According to PBEsol on HSE06 geometries, a substitutional zinc atom in carbon [Fd-3m] (charge +1, spin 3/2, about Td symmetry, nucleus: C with 4 C at 1.53 to 1.54 Å, 3.72 Å from the atom with the most spin, mean of 12 alike) has an isotropic ¹³C hyperfine coupling a of 1.24 MHz, an axial ¹³C hyperfine coupling b (A∥ = a + 2b) of 0.59 MHz and a net spin on the atom (in its Voronoi cell) of 0.011 electrons. According to r²SCAN on HSE06 geometries, a phosphorus–phosphorus defect pair (P_{C}–P_{Si}) in 4H-silicon carbide (4H polytype, charge +1, spin 1/2, on the hexagonal site of C and the quasi-cubic site of Si, about Cs symmetry, nucleus: C with 1 P at 1.80 Å and 3 Si at 1.90 to 1.91 Å, 1.8 Å from the atom with the most spin) (remark: this charge is never the stable one; in a test radical the isotropic part was over 25% off the all-electron value) has an isotropic ¹³C hyperfine coupling a of 66.8 MHz and an axial ¹³C hyperfine coupling b (A∥ = a + 2b) of 1.38 MHz.